[r2SCAN+U] magnesium cobalt chromium oxide (Mg14CoCrO16) (Pmmm): volume = 9.3 A^3/atom
[HSE06] C8H10Cu2I3NO2 (P-1): computed smallest direct gap = 1.31 eV, computed E_g (with SOC) = 1.17 eV, computed lowest direct energy gap with spin–orbit effects = 1.24 eV
[r2SCAN] platinum gallium silicide (Pt6GaSi) (I-42m): interband imaginary permittivity ε″ at 3 eV = 16, interband imaginary permittivity ε″ at 5 eV = 8.6
[r2SCAN] Th2Zn2In (Cmmm): principal component of the electric field gradient at the thorium site = 8.11 ×10²¹ V/m², (V_xx − V_yy)/V_zz at the Th site = 0.88, magnitude of C_Q(Th) = 610 MHz, maximum thorium nuclear quadrupole resonance (NQR) frequency = 164 MHz, principal component of the electric field gradient at the zinc site = -2.37 ×10²¹ V/m², (V_xx − V_yy)/V_zz at the Zn site = 0.88
[r2SCAN+rVV10] C14H12N2NiO2 (P2_1/c): magnitude of C_Q(Ni) = 58.8 MHz, maximum nickel nuclear quadrupole resonance (NQR) frequency = 31.7 MHz, principal component of the electric field gradient at the oxygen site = 12.0 ×10²¹ V/m², (V_xx − V_yy)/V_zz at the O site = 0.33, magnitude of C_Q(O) = 7.44 MHz, maximum oxygen nuclear quadrupole resonance (NQR) frequency = 2.19 MHz
[r2SCAN] Ca3Ni6PtB2 (R-3m): interband imaginary permittivity ε″ at 0.5 eV = 74, interband imaginary permittivity ε″ at 0.75 eV = 73, interband imaginary permittivity ε″ at 1 eV = 44, interband imaginary permittivity ε″ at 1.25 eV = 35, interband imaginary permittivity ε″ at 1.5 eV = 26, interband imaginary permittivity ε″ at 2 eV = 15
[r2SCAN] zirconium gallium oxide (Zr3GaO) (Cmcm): resistivity–mean free path product along the worst axis = 53.0 ×10⁻¹⁶ Ω m²
[r2SCAN+rVV10] ZnAg2GeTe4 (I-42m): nearest-neighbour bond length d(Ge–Te) = 2.63 angstrom, nearest-neighbour bond length d(Zn–Te) = 2.67 angstrom, nearest-neighbour bond length d(Ag–Te) = 2.74 angstrom
[r2SCAN] scandium hafnium silicide (Sc2HfSi2) (P4/mbm): shear modulus G = 71.7 GPa, E-modulus = 176 GPa, Poisson ratio (ν) = 0.23, density = 5.70 g cm⁻³, B = 103 GPa, A^U = 0.74
[r2SCAN] NpRb2I2Cl4 (I4/mmm), recoil-free γ-ray resonance absorption by neptunium-237: Np isomer shift δ (vs. NpAl2) = -4 mm/s
[r2SCAN+rVV10] In2BiSbTe4 (P2/m): absorption cross section per unit volume of a small sphere in water from 400 to 700 nm = 9.5 μm²/μm³, absorption cross section per unit volume of a small sphere in water from 700 to 1350 nm = 2.0 μm²/μm³
[r2SCAN+U] silver cobalt fluoride (Ag5CoF8) (I-4): conduction-band density-of-states effective mass = 16 m0, effective conduction band density of states (300 K) = 1.5e+21 per cm³, energy offset of the next same-spin conduction band = 0.69 eV, energy offset to the CBM of the other spin channel = 0.67 eV, hole eff. mass = 4.1 m0, valence band DOS mass = 3.4 m0